DFT results

crystal	system	method	remark	quadrupole coupling C_Q of ¹⁷O [MHz]
amorphous InGaZnO4 (a-InGaZnO4)	O atom (bonded to 2 In, 1 Ga and 1 Zn; 3.11 Å from the defect) at an O vacancy holding two H (charge 0; as two H on metals; the missing O was bonded to 2 In, 1 Ga and 1 Zn; nearest metals Ga at 2.1 Å, In at 2.2 Å, Zn at 2.3 Å, In at 2.5 Å and Zn at 3.2 Å)	HSE06 on r²SCAN geometries	such values missed their lab check; a learned potential made the glass; the sign means little, as η is near 1	2.25